{"compound": "NiAu2Sn4", "space_group": "R-3m", "method": "HSE12s", "theoretical band gap [eV]": 0.00}
{"compound": "BeZn6Te7", "space_group": "R3", "method": "r2SCAN-L", "theoretical band gap [eV]": 1.86}
{"compound": "Rb2WClI2Br3", "space_group": "Fmm2", "system": "-0.5% uniaxial strain along [100]", "method": "HSE06", "remark": "doubtful", "theoretical band gap [eV]": 0.24}
{"compound": "LuNi3Si2", "space_group": "P6/mmm", "system": "+1.5% biaxial strain in the (0001) plane, other dimensions held", "method": "PBEsol", "theoretical band gap [eV]": 0.00}
{"compound": "Mg2Sc2S3Te2", "space_group": "P-3m1", "method": "HSE06+D3", "theoretical band gap [eV]": 2.43}
{"compound": "SbInO3", "space_group": "Pnma", "method": "WC", "theoretical band gap [eV]": 1.71}
{"compound": "Y2Pt5P2", "space_group": "P4/mmm", "system": "on the lattice of Y2Rh5P2", "method": "TM", "theoretical band gap [eV]": 0.00}
{"compound": "MgLu2B6", "space_group": "P6_3/mmc", "method": "rev-vdW-DF2", "theoretical band gap [eV]": 0.00}
{"compound": "KTlGe2H6", "space_group": "Pm", "method": "vdW-DF3-opt2", "theoretical band gap [eV]": 1.96}
{"compound": "ZrCoGe", "space_group": "Pnma", "system": "-0.5% biaxial strain in the (001) plane", "method": "r²SCAN", "theoretical band gap [eV]": 0.00}
{"compound": "ordered Hf0.75Zr0.25PdGe", "space_group": "Pm", "system": "+1% biaxial strain in the (001) plane, other dimensions held", "method": "PBEsol", "theoretical band gap [eV]": 0.00}
{"compound": "Sc6CuTeSe", "space_group": "P-62m", "method": "rMS-RPBEl", "theoretical band gap [eV]": 0.00}